Relaxed structures from a DFT study of the aqueous cleavage of the Si-O bond of Si(OH)3-OSi(CH3)3 (a cluster model of a silylated oxide or low-k film) by water (helped by H3PO4); 3 further explicit waters

They can include metastable forms and fragments. Learned potentials proposed many of the starting structures.

The reactants' complex (3 C, 23 H, 12 O, 1 P and 2 Si atoms, singlet), relaxed in B3LYP-D4 in a continuum of water:
41
pbc="F F F"
C 0.113 2.416 -2.547
Si -1.096 2.448 -1.128
C -0.359 3.287 0.364
C -2.701 3.249 -1.629
O -1.464 0.875 -0.701
Si -1.047 -0.677 -0.65
O -1.041 -1.099 0.944
O 0.439 -0.932 -1.31
O -2.122 -1.566 -1.491
O 1.87 -3.006 -0.215
O 2.194 1.032 2.39
P 2.788 0.183 1.226
O 4.347 0.467 1.298
O 2.535 -1.309 1.636
O 2.322 0.519 -0.144
O -2.195 -4.17 -0.777
O -0.35 -3.717 1.232
O -0.277 0.649 2.863
H 1.071 1.963 -2.247
H -0.29 1.841 -3.397
H 0.317 3.442 -2.897
H -1.06 3.269 1.215
H 0.572 2.789 0.675
H -0.125 4.341 0.139
H -3.43 3.225 -0.802
H -2.538 4.303 -1.908
H -3.147 2.732 -2.495
H -0.802 -2.034 1.17
H 1.165 -0.36 -0.937
H -2.197 -2.533 -1.27
H 1.369 -2.405 -0.818
H 2.527 -3.469 -0.758
H 1.185 0.895 2.584
H 4.769 0.292 2.158
H 2.37 -1.975 0.89
H -3.057 -4.44 -0.425
H -1.591 -4.152 0.002
H -0.225 -4.17 2.079
H 0.533 -3.683 0.798
H -0.784 1.463 2.713
H -0.592 0.013 2.17

The products' complex (3 C, 23 H, 12 O, 1 P and 2 Si atoms, singlet), relaxed in B3LYP-D4 in a continuum of water:
41
pbc="F F F"
C -2.838 -1.206 1.736
Si -2.207 -2.331 0.386
C -3.381 -2.34 -1.063
C -1.882 -4.044 1.041
O -0.706 -1.772 -0.138
Si 2.253 -0.167 1.284
O 1.566 1.308 1.2
O 1.152 -1.289 1.658
O 2.908 -0.428 -0.219
O 1.673 0.631 -2.294
O -0.69 0.501 -1.559
P -1.399 1.715 -0.955
O -2.883 1.738 -1.037
O -0.978 1.828 0.58
O -0.841 3.032 -1.667
O 1.852 3.195 -1.956
O 3.411 -0.118 2.433
O 2.988 3.469 0.497
H -3.013 -0.189 1.353
H -3.791 -1.585 2.143
H -2.115 -1.141 2.566
H -4.375 -2.702 -0.753
H -3.015 -2.996 -1.87
H -3.504 -1.325 -1.474
H -1.14 -4.019 1.856
H -1.5 -4.708 0.248
H -2.809 -4.488 1.441
H 2.115 2.106 0.976
H 0.441 -1.504 0.982
H 3.385 -1.254 -0.398
H 1.866 1.625 -2.24
H 2.202 0.198 -1.557
H -0.712 -0.941 -0.684
H 0.649 0.553 -2.003
H -0.025 1.619 0.782
H 2.205 3.798 -2.629
H 2.323 3.398 -1.109
H 3.932 -0.911 2.633
H 0.147 3.108 -1.75
H 3.952 3.366 0.553
H 2.785 4.271 1.007

The products' complex (3 C, 23 H, 12 O, 1 P and 2 Si atoms, singlet), relaxed in B3LYP-D4 in a continuum of water:
41
pbc="F F F"
C -2.801 -1.163 1.712
Si -2.224 -2.362 0.404
C -3.418 -2.402 -1.028
C -1.918 -4.052 1.123
O -0.716 -1.861 -0.171
Si 2.279 -0.198 1.23
O 1.606 1.284 1.101
O 1.154 -1.295 1.611
O 2.971 -0.504 -0.237
O 1.723 0.667 -2.406
O -0.672 0.474 -1.652
P -1.358 1.732 -1
O -2.832 1.675 -1.08
O -0.888 1.795 0.504
O -0.803 3.008 -1.738
O 1.793 3.364 -1.866
O 3.396 -0.126 2.422
O 3 3.502 0.587
H -2.061 -1.076 2.523
H -2.958 -0.16 1.283
H -3.755 -1.498 2.153
H -4.416 -2.729 -0.691
H -3.077 -3.097 -1.813
H -3.524 -1.4 -1.476
H -1.159 -4.007 1.921
H -1.563 -4.754 0.351
H -2.844 -4.462 1.559
H 2.164 2.093 0.943
H 0.454 -1.533 0.936
H 3.4 -1.36 -0.393
H 1.9 1.631 -2.301
H 2.246 0.23 -1.695
H -0.714 -1.06 -0.741
H 0.325 0.559 -1.97
H 0.079 1.597 0.699
H 2.085 4.064 -2.47
H 2.26 3.519 -1.01
H 3.906 -0.918 2.648
H 0.196 3.159 -1.747
H 3.968 3.419 0.602
H 2.795 4.248 1.174

An intermediate (3 C, 23 H, 12 O, 1 P and 2 Si atoms, singlet), relaxed in B3LYP-D4 in a continuum of water:
41
pbc="F F F"
C 2.618 0.808 -0.555
Si 0.896 1.516 -0.503
C 0.731 2.807 0.831
C 0.384 2.195 -2.16
O -0.128 0.252 -0.073
Si -1.379 -0.596 -0.764
O -1.771 -0.464 -2.376
O -2.569 0.548 -0.206
O -1.92 -1.866 0.208
O -0.125 -1.895 -1.415
O -1.599 -0.921 3.511
P -0.186 -1.515 3.206
O 0.623 -0.416 2.41
O -0.404 -2.73 2.204
O 0.551 -1.965 4.402
O 1.278 -1.284 -3.586
O -2.324 1.213 2.354
O 1.733 -2.759 0.261
H 2.881 0.348 0.413
H 3.362 1.593 -0.772
H 2.701 0.033 -1.334
H 0.992 2.394 1.818
H -0.303 3.187 0.88
H 1.399 3.661 0.63
H 1.026 3.052 -2.421
H -0.661 2.546 -2.146
H 0.484 1.441 -2.956
H -2.409 0.237 -2.568
H -3.49 0.377 -0.454
H -2.71 -1.631 0.719
H 0.574 -2.21 -0.768
H 0.369 -1.631 -2.245
H -1.875 -0.042 3.028
H 0.294 -0.195 1.491
H -0.99 -2.506 1.419
H 0.718 -1.106 -4.358
H 1.768 -0.457 -3.445
H -1.615 1.874 2.4
H -2.431 1.009 1.38
H 2.312 -2.01 0.475
H 1.194 -2.892 1.064

An intermediate (3 C, 23 H, 12 O, 1 P and 2 Si atoms, singlet), relaxed in B3LYP-D4 in a continuum of water:
41
pbc="F F F"
C -1.944 -1.084 2.652
Si -1.3 -1.896 1.109
C -2.666 -2.131 -0.134
C -0.422 -3.501 1.437
O -0.197 -0.823 0.335
Si 1.187 0.323 1.026
O 1.335 -0.812 2.226
O 2.34 1.467 1.644
O 2.025 0.089 -0.404
O 2.202 2.203 -1.885
O -0.902 -0.026 -2.017
P -1.228 1.437 -2.212
O -0.141 2.297 -2.801
O -2.482 1.62 -3.184
O -1.764 2.027 -0.836
O 1.266 -1.586 -2.406
O -0.028 1.494 1.07
O 2.468 3.752 0.153
H -2.403 -0.11 2.417
H -2.72 -1.724 3.104
H -1.151 -0.925 3.397
H -3.173 -1.18 -0.362
H -3.416 -2.827 0.278
H -2.288 -2.557 -1.077
H 0.379 -3.387 2.182
H 0.018 -3.899 0.508
H -1.143 -4.245 1.816
H 1.904 -0.543 2.961
H 3.25 1.142 1.696
H 1.761 -0.624 -1.039
H 2.327 2.932 -1.177
H 2.205 1.339 -1.342
H -0.502 -0.528 -0.59
H 1.236 2.276 -2.273
H -3.248 1.064 -2.963
H 0.462 -1.023 -2.506
H 1.815 -1.394 -3.181
H 0.279 2.35 1.405
H -1.154 1.821 -0.064
H 2.489 2.992 0.793
H 3.323 4.2 0.243

An intermediate (3 C, 23 H, 12 O, 1 P and 2 Si atoms, singlet), relaxed in B3LYP-D4 in a continuum of water:
41
pbc="F F F"
C -2.123 -0.999 2.424
Si -1.497 -2.062 1.035
C -2.79 -2.265 -0.289
C -0.867 -3.711 1.615
O -0.202 -1.24 0.243
Si 1.209 -0.135 0.938
O 1.235 -1.177 2.227
O 2.406 0.991 1.492
O 2.104 -0.549 -0.418
O 2.668 1.469 -2.171
O 0.244 1.701 -2.822
P -0.688 2.751 -2.106
O -1.637 3.4 -3.035
O -1.479 1.968 -0.989
O 0.243 3.809 -1.407
O -0.454 -0.964 -2.322
O 0.052 1.091 0.901
O 2.41 3.22 -0.045
H -2.479 -0.027 2.049
H -2.971 -1.509 2.911
H -1.35 -0.819 3.185
H -3.119 -1.29 -0.681
H -3.671 -2.778 0.134
H -2.418 -2.871 -1.131
H -0.113 -3.605 2.408
H -0.419 -4.272 0.779
H -1.705 -4.308 2.014
H 1.794 -0.888 2.962
H 3.31 0.648 1.532
H 1.806 -1.31 -0.936
H 2.817 2.217 -1.552
H 2.584 0.691 -1.567
H -0.347 -1.115 -0.758
H 1.256 1.646 -2.559
H -0.905 1.552 -0.267
H -0.252 -0.034 -2.57
H -1.365 -1.115 -2.615
H 0.37 1.93 1.269
H 1.027 3.512 -0.844
H 2.852 3.979 0.365
H 2.465 2.465 0.601

An intermediate (3 C, 23 H, 12 O, 1 P and 2 Si atoms, singlet), relaxed in B3LYP-D4 in a continuum of water:
41
pbc="F F F"
C -1.794 -1.111 2.651
Si -1.302 -1.883 1.036
C -2.744 -1.967 -0.134
C -0.476 -3.536 1.214
O -0.181 -0.817 0.246
Si 1.242 0.123 0.849
O 1.467 -0.961 2.063
O 2.689 1.196 1.549
O 2.093 -0.013 -0.552
O 2.11 2.416 -2.004
O -0.958 0.111 -1.927
P -1.443 1.55 -2.011
O -0.555 2.515 -2.726
O -2.867 1.602 -2.738
O -1.801 2.034 -0.534
O 1.166 -1.348 -2.706
O 0.256 1.453 1.058
O 2.937 3.437 0.34
H -2.192 -0.096 2.492
H -2.588 -1.719 3.116
H -0.951 -1.051 3.355
H -3.206 -0.978 -0.278
H -3.507 -2.643 0.286
H -2.447 -2.359 -1.12
H 0.38 -3.495 1.902
H -0.124 -3.899 0.235
H -1.201 -4.269 1.607
H 2.078 -0.73 2.776
H 3.558 0.76 1.566
H 1.765 -0.596 -1.286
H 2.576 3.215 -0.563
H 2.157 1.528 -1.59
H -0.539 -0.445 -0.676
H 1.163 2.505 -2.268
H -3.514 0.961 -2.397
H 0.349 -0.797 -2.674
H 1.658 -1.037 -3.481
H 0.639 2.273 1.401
H -1.07 1.847 0.121
H 2.831 2.111 1.094
H 2.343 4.112 0.706
